Task: estimate the SevenNet-0 (machine-learned potential) result for 4H-elemental silicon (P63/mmc, No. 194).
Answer: lowest ω_opt(Γ) (< 0 if imaginary) 104.7 cm⁻¹

Q: What does PBEsol give for tetragonal Sr2PbTiO6 (P4/mmm, No. 123)?
A: The volume per atom is 13 A^3/atom.

Task: estimate the r2SCAN+rVV10 result for monoclinic Li4HfCO6 (C2, No. 5).
Answer: average electron effective mass 1.51 m_e

Q: What does PET-OMAD-S (machine-learned potential) give for monoclinic Ni3Cu3Sn2 (Pm, No. 6) (strained +1.5% in shear between [010] and [001])?
A: The strain energy Es is 0.515 meV/atom and the shear stress τ is 0.839 GPa.